DFT results

Compound; Symmetry; System; Theory; Result
tetragonal Co3Rh3Ti2; P-4m2, no. 115; +0.5% biaxial strain in the (001) plane; CHGNet 0.3.0 (machine-learned potential); "energy relative to the unstrained structure 0.205 meV per atom; ⟨σ∥⟩ (tension positive) 0.451 GPa"
TiNbMoN3; P3m1; -; DFT (PBEsol); E_f -1.17 eV/atom
rock-salt lithium fluoride; -; +1% biaxial strain in the (001) plane; PET-OMAD-S (machine-learned potential); "energy relative to the unstrained structure 0.710 meV per atom; ⟨σ∥⟩ (tension positive) 1.353 GPa"
rhombohedral silver antimony sulfide; R-3, no. 148; -; PET-MAD-S 1.6 (machine-learned potential); frequency of the lowest Γ-point optical mode (negative values denote imaginary frequencies) 24.90 cm⁻¹
orthorhombic GeO3Sn; Amm2, no. 38; -; SevenNet-0 (machine-learned potential); volume per atom 14.1 Å^3/atom
rhombohedral N5Nb2Ta2Ti; R3m, no. 160; at 4 GPa; DFT (r2SCAN); DOS near EF (about ±0.2 eV) 0.435 states/eV per atom
rhombohedral Hg5Mg3Se2Te6; R3m, no. 160; -; DFT-LDA; "theoretical density 6.613 g cm⁻³; nearest-neighbor distance averaged over all atoms 2.719 Å; lattice parameter along the a axis 4.469 Å; lattice parameter c 87.08 Å; Hg-site bond length averaged over the 4 nearest neighbours 2.742 Å"
orthorhombic ordered Zr0.5Ti0.5H; Pmmm, no. 47; +1% uniaxial strain along [010]; DFT (PBEsol); "DOS near EF (about ±0.2 eV) 0.587 states/eV per atom; mean carrier speed at the Fermi energy 2.883 10⁵ m/s; energy relative to the unstrained structure 0.361 meV per atom; applied uniaxial stress (σ > 0 for tension) 1.309 GPa"